Computed values

An ordered alloy with Os on 1 of 16 W sites in W in Im-3m (neutral W15Os cell of symmetry Pm-3m) was studied in r2SCAN (remark: good to about 1 Å³), where its volume difference from the pure host crystal per osmium atom equals -1.7 Å3.